With GGA-PBEsol, we obtain for SnAlFe (I4mm) a mean atomic volume of 15.2 Å³ per atom.
With SevenNet-l3i5 (machine-learned potential), we obtain for NiFe2Mn3 (I4/mmm) a mean atomic volume of 11.7 Å³ per atom.
Calculations on CdAl2Te4 (P-42m) with LDA yield a mean atomic volume of 30.6 Å³ per atom.
Calculations on AgPd5Se (P4/mmm) with r²SCAN+rVV10 yield a mean atomic volume of 16.0 Å³ per atom.
With r²SCAN, we obtain for Ni5BiIn9 (P31m) a mean atomic volume of 19.9 Å³ per atom.
With r²SCAN, we obtain for Pb2ZnSTe2 (I4/mmm) (at 4.5 GPa) a mean atomic volume of 27.8 Å³ per atom.
Calculations on SiGe3N4O2 (P1) (+3% biaxial strain in the (001) plane) with HSE yield a mean atomic volume of 13.9 Å³ per atom.
With HSE, we obtain for Rh2Pd3Pt3 (C222) a mean atomic volume of 14.6 Å³ per atom.